First-principles data

Within PBE, a Sb-on-Nb substitution in Nb2TaN3 (P-6m2, No. 187) (1 in 8) is found to have a lattice constant a of 2.970 Å, a lattice constant c of 8.764 Å, a mean distance from the doped site to its 6 nearest neighbours of 2.387 Å and a change in volume per atom of 2.055 %.
ZrPd12Ge2Si3 (P-6, No. 174) was studied in PBEsol (remark: doubtful: it includes the strain energy of another functional's geometry), where its energy of formation equals -0.67 eV per atom.
Within PBEsol, a (010)-oriented slab of indium(I) iodide (InI) (about 12 Å thick, with Tl for the outermost In) is found to have an electron affinity of 2.90 eV.
A (001)-oriented slab of FeNi (about 8 Å thick ({311} on the underlying cubic axes), with Mn for the outermost Fe) was studied in PBEsol, where its mean distance to the nearest neighbour equals 2.411 Å, its height between the outermost atoms equals 7.281 Å and its distance from a replaced site to the nearest atom of the rest of the film equals 2.424 Å.